Computed values

Crystal, Space group, Case, Theory, Remark, Result, experiment
CoNiPdInSb, Pmc2₁, "(2,2) superlattice", DFT (PBEsol), -, mean atomic volume 16.1 Å³ per atom, -
PtAuAg₂, R3̄m, "(1,1) superlattice", r2SCAN meta-GGA, -, mean atomic volume 16.7 Å³ per atom, -
AgGaSe₂, P4̄m2, -, RPA@r2SCAN, -, enthalpy of formation -0.51 eV atom⁻¹, "AgGaSe2 (I-42d): formation enthalpy -239.4 kJ/mol (298 K, EMF)"
ZnPbBi₂, P4/mmm, -, DFT (PBEsol), -, density of states within about 0.4 eV of the Fermi energy 0.529 states/eV per atom, -
BaCoRhAs₂, I4̄m2, -, PET-OMat-S (machine-learned potential), -, modulus of rigidity (Hill average) 25.84 GPa; E_VRH 68.05 GPa; C11 110.2 GPa; C12 18.60 GPa; C13 54.57 GPa; C33 82.30 GPa, -
Li₂Cd₂Ag, P4/m, "(1,1) superlattice", DFT-LDA, doubtful: it includes the strain energy of another functional's geometry, enthalpy of formation -0.22 eV atom⁻¹, -
Sn₂Sb₂O₄ICl, Amm2, -, DFT-LDA, -, hole effective mass (harmonic mean over directions) 5.288 m_0, -
HfAuGa, F4̄3m, -, r2SCAN meta-GGA, -, B_0 139 GPa, -